DFT results

KCrV2O7 (P2/c), (210) surface, ending in O over O and O
functional: r²SCAN+U
outer atoms move out from slab middle (O): 0.07 Å

Ni2FeO2(BO3) (Pbam), (001) surface, ending in half a plane of Ni3O4 over NiFe2O6B2
functional: r²SCAN+U
outer atoms move out from slab middle (Ni): -0.19 Å

CrCoSi (100) surface (Pnma, No. 62), Cr termination above Co
functional: r2SCAN
outer atoms move out from slab middle (Cr): -0.12 Å

YCo3P2 (011) surface (Pmmn, No. 59), CoP termination above Co
functional: r2SCAN
outer atoms move out from slab middle (P): -0.19 Å
outer atoms move out from slab middle (Co): -0.04 Å